Computed values

An In atom (bonded to 6 O; 3.88 Å from the defect) at interstitial H (charge -1; as a hydroxyl; nearest metals Ga at 2.4 Å, Zn at 2.6 Å, Ga at 2.6 Å, In at 2.7 Å and In at 2.9 Å) in amorphous InGaZnO4 generated with a cooling rate of 3 K/ps was studied in DFT (r2SCAN) (remark: such values missed their lab check, which had only other elements; a learned potential made the glass; metals trap two of the electrons, and in HSE06 such forms are almost never as stable as charge +1; includes a lasting rearrangement of the glass), where its ¹¹⁵In quadrupolar coupling constant C_Q equals 207 MHz and its quadrupolar asymmetry equals 0.49.